solid In(iPr-guan)2(NMe2), hypothetical molecular crystal isostructural with its gallium counterpart, space group P21/c, 4 formula units per primitive cell by PBE0-D4//rev-vdW-DF2 (remark: the same calculation in rev-vdW-DF2 missed its lab check on differences between like compounds) => electronic energy change on sublimation (no vibrational terms) 108.6 kJ mol⁻¹, sublimation enthalpy at 298 K, estimated as the static lattice energy magnitude minus 2RT 103.7 kJ mol⁻¹, static sublimation energy (D4 dispersion term only) 130.0 kJ mol⁻¹
Hf(OEt)4 adsorbed on bare β-Mo2N(001), coverage 0.69 per nm², intact by r2SCAN+rVV10 (remark: the surface is metastable, as it has a lower form) => total Bader charge summed over the adsorbate atoms, net of nuclear charge -0.70 e, adsorption-induced work function change -1.07 eV
amorphous In-Ga-Zn oxide (In:Ga:Zn = 3:2:1), In atom (bonded to 5 O; 3.89 Å from the defect) at an O vacancy holding one H (charge -1; as H on metal; the missing O was bonded to 2 In and 2 Ga; nearest metals Ga at 2.0 Å, In at 2.1 Å, In at 2.2 Å, Ga at 2.2 Å and In at 3.5 Å) by HSE06 on r2SCAN geometries (remark: such values missed their lab check, which had only other elements; a learned potential made the glass; metals trap two of the electrons, and in HSE06 such forms are almost never as stable as charge +1) => ¹¹⁵In nuclear quadrupole coupling constant (C_Q) 307 MHz
PbS₂⁻(g) → PbS⁻(g) + S(g) by ωB97M-V//ωB97X-D3(BJ) (remark: not checked against measurements) => ΔE_diss(0 K) 3.06 eV
bare non-crystalline InGaZnO₄, Ga atom (in C4H10Ga; bonded to 2 C, and to 2 O of the surface) of reacted GaEt3 (split into C4H10Ga (on O) and C2H5 (on Ga)), adsorption density 0.86 nm⁻² by HSE06 ΔSCF on r2SCAN+rVV10 geometries (remark: its lab check passed, but had no case like this; one small patch, and a learned potential made the glass; other products may be lower) => gallium 2p3/2 core-electron binding energy shift (ΔCEBE) from the same level in the substrate -0.96 eV
vitreous GeO₂, reaction Ge-O + H2O → Ge-OH + H-O of one molecule with one Ge-O bond, single reaction site picked for a low TS: breaking bond 1.75 Å, first shell of attacked Ge 4 O, first shell of leaving O 2 Ge, angle at leaving atom 126° by transition-state theory on r2SCAN+rVV10 (remark: not checked against measurements; a learned potential made the glass; no tunnelling or back reaction) => log10 of the attempt frequency in s⁻¹ at 25 °C, including the zero-point energy factor 14.5, lg k at 400 °C (rate constant k in s⁻¹, reactant molecule already beside the bond) 8.7, base-10 logarithm of the per-bond reaction rate in s⁻¹ under equilibrium with the gas phase (p = 1 bar, T = 400 °C) 5.7, log10 of the attempt frequency in s⁻¹ at 400 °C, including the zero-point energy factor 13.5, lg k at 900 °C (rate constant k in s⁻¹, reactant molecule already beside the bond) 10.4, base-10 logarithm of the per-bond reaction rate in s⁻¹ under equilibrium with the gas phase (p = 1 bar, T = 900 °C) 5.4
H interstitial near the interfaces of a Hf₀.₅Zr₀.₅O₂/SiO₂/Si(001) gate stack, 6.5 Å into the Si from interface 1, the upper (001) face of Si against SiO2, bonded to 2 Si at charge +1, bonded to 1 Si at charge -1, Fermi level at the VBM of Si, against H2 molecules by HISS (remark: one site in one model; not checked against measurements) => ΔHf (q = 0) 1.83 eV, ΔHf (q = -1) 2.80 eV
Si₀.₅Ge₀.₅(100)-(2×1) with one H on each dimer atom, after exchanging 3.3 H per nm² for F, removal of one surface atom as SiF(g), periodic surface cell, 1.23 nm² in area by HSE06//r2SCAN+rVV10 (remark: not checked against measurements; an upper bound; one random arrangement of the alloy) => E_rem, lowest value among the sites found, any ligands sourced from the surface 5.52 eV
an adlayer of CH3 on Ni(111), 0.85 nm² cell by r2SCAN+rVV10//rev-vdW-DF2 (remark: not checked against measurements; the surface itself rearranges; a forced packing, past saturation) => integral adsorption energy per adsorbate at 11.8 nm⁻² (negative if bound) -1.30 eV
orthorhombic YF3 (Pnma), Ge on Y's site by HSE06 (remark: the carriers may be the host's own; a charge may not be stable; this method missed its lab check) => lowest stable defect charge state -3 e
alpha-Ga2O3 (R-3c), F on O's site, charge +1 by HSE06 => nearest-neighbor F–Ga distance (2 Ga atoms) 2.03 Å, k_stretch(F–Ga) for the 2 nearest Ga atoms 1.8 eV/Å², d(F–Ga) for the 3rd–4th nearest Ga atoms 2.29 Å, k_stretch(F–Ga) for the 3rd–4th nearest Ga -0.9 eV/Å²
boundary diffusion of Al in fcc Cu along the Σ11 (113)[1-10] symmetric tilt boundary by r2SCAN (remark: this method missed its lab check) => energy of substitutional Al relative to the lowest-energy Al configuration there 0.00 eV, excess energy of the Al_Cu–V_Cu defect complex over the most favorable Al state there 0.97 eV, relative stability of the Al interstitial/interstitialcy (energy above the lowest-energy Al state there) 2.03 eV
gaseous SnF(OH), name: fluoro(hydroxo)tin by ωB97M-V without VV10//ωB97X-D3(BJ) (remark: not checked against measurements) => mean electronic polarisability at zero frequency 6.43 Å³
N on O's site in amorphous In-Ga-Zn oxide (In:Ga:Zn = 1:1:4), at an O site originally bonded to Ga at 1.84 Å, Ga at 1.88 Å, Zn at 2.02 Å, Zn at 2.25 Å by HSE06 (remark: a learned potential made the glass; not checked against measurements, and a related check on crystals missed; one site in one model; includes a lasting rearrangement of the glass) => reaction energy ΔE for V_O (charge 0) + ½N₂ → filled site (charge -1) with EF at the conduction band minimum (negative if favourable) 0.15 eV, reaction energy ΔE for V_O (charge +2) + ½N₂ → filled site (charge -1) with EF at the conduction band minimum (negative if favourable) -0.11 eV
(0001) face of beta-Si₃N₄ bearing 6.0 NH₂ and 6.0 NH species per square nanometre, C atom (in C4H12NSi; bonded to 3 H and Si; one of 2 alike) of the adsorbed product of the step N-H* + SiMe2(NMe2)2 → N-SiMe2(NMe2)* + HNMe2, adsorption density 0.67 nm⁻² by r2SCAN ΔSCF on r2SCAN+rVV10 geometries (remark: its lab check passed, but had no case like this; the product may have lower forms) => C 1s binding energy (referenced to the vacuum level of the adsorbate-free surface, calibrated to one measured line) 288.30 eV
amorphous HfO2 with 6.7 OH per nm², reaction Ru(tmm)(CO)3 → Ru(tmm)(CO)2* + CO (Ru(tmm)(CO)3 = tricarbonyl(trimethylenemethane)ruthenium) at a full inhibitor layer of (dimethylamino)trimethylsilane (bound by SiMe3(NMe2) + H* → SiC3H9* + C2H7N; 2.5 per nm²), less one molecule per cell,, 1.19 nm² cell by ωB97M-V//r2SCAN+rVV10 (remark: not checked against measurements; an unconfirmed saddle; one patch of a glass that a learned potential made; the top may be a constrained point on the way into the layer) => energy of the transition state with respect to the separated reactants 0.90 eV, reaction barrier from the adsorbed state 1.75 eV, ΔETS = ETS(with inhibitor) − ETS(without inhibitor), best site on each surface 0.19 eV
an extra Y atom in amorphous InGaZnO4, Fermi level at mid-gap by r2SCAN (remark: not checked against measurements; a learned potential made the glass) => energetically favoured charge state 3 e
(In, Lu)-codoped w-AlN with In on 4.17% and Lu on 4.17% of cation sites, fully relaxed, single Al₄₄In₂Lu₂N₄₈ SQS by HSE06 (remark: the same calculation in r2SCAN+rVV10 missed its lab check) => electronic dielectric constant in the basal plane 4.31, ε∞ parallel to c 4.48
SiH2(NHtBu)2 adsorbed on Ge(100)-(2×1), with one Cl on each dimer atom, 0.39 intact molecules per nm² by r2SCAN+rVV10 (remark: not checked against measurements) => Ead (negative values indicate attraction to the surface) -0.49 eV
TaBe₃ (R-3m), after r2SCAN structural relaxation by PBEsol + Boltzmann transport with a constant mean free path (remark: not checked against measurements) => orbital magnetoresistance with the field perpendicular to the current (three-axis average, field × mean free path = 100 T nm) 1.8 %, orbital magnetoresistance with the field perpendicular to the current (three-axis average, field × mean free path = 1000 T nm) 51 %, longitudinal orbital magnetoresistance Δρ/ρ at Bℓ = 100 T nm, averaged over three axes 1.0 %, longitudinal orbital magnetoresistance Δρ/ρ at Bℓ = 1000 T nm, averaged over three axes 26 %
reaction CoH(tmeda)Cl* → Co(tmeda)Cl* + H* on Al/Co-terminated CoAl(110), tmeda: tetramethylethylenediamine by optB88-vdW//rev-vdW-DF2 (remark: this method puts whole depositions too far uphill; the program warned about an electronic state) => energy of reaction with all species adsorbed separately 0.00 eV
RuAl (Pm-3m), V_Ru–P complex, P with 7 Ru and 4 Al neighbors, one Al leaving its site to form the antisite Al_Ru, incl. vacancy formation, μ_P from P2(g), μ_Ru from pure Ru by RPBE on rescaled r2SCAN geometries (remark: not checked against measurements) => E_sol (no ZPE) -0.69 eV, energy of solution corrected for zero-point vibrations using r2SCAN frequencies -0.66 eV
cubic (B1) Al₀.₇₅Sc₀.₂₅N with 18.8% Zn on the cation sublattice and 6.25% compensating vacancies on the N sublattice, fully relaxed, single Al₂₇Sc₁₂Zn₉N₄₅ SQS by HSE06 on r2SCAN+rVV10 geometries (remark: this method missed its lab check) => calculated electronic band gap (counting any defect levels) 1.98 eV
a-Al₂O₃ (7.2 F/nm²), surface Al atom (bonded to F and 4 O, and to F of the adsorbate; 1.7 Å below the adsorbate-free surface's top heavy atom) beside intact adsorbed HF, adsorption density 0.90 nm⁻² by HSE06 ΔSCF on r2SCAN+rVV10 geometries (remark: its lab check passed, but had no case like this; one small patch, and a learned potential made the glass; the surface is metastable, as it has a lower form; at best metastable, as a reacted form is lower; a bond of the surface opens) => aluminum 2p3/2 core-electron binding energy shift (ΔCEBE) from the same level in the substrate 0.94 eV